First-principles data

formula; case; functional; remark; ¹¹⁵In nuclear quadrupole coupling constant (C_Q) [MHz]; electric field gradient asymmetry parameter
amorphous In-Ga-Zn oxide (In:Ga:Zn = 1:4:1); "In atom (bonded to 6 O; 2.52 Å from the defect) at an O vacancy (charge +2; the missing O was bonded to 1 In and 3 Ga; nearest metals Ga at 2.1 Å, Ga at 2.2 Å, Ga at 2.3 Å, In at 2.5 Å and Ga at 3.1 Å)"; r2SCAN; "such values missed their lab check, which had only other elements; a learned potential made the glass; includes a lasting rearrangement of the glass"; 193; 0.80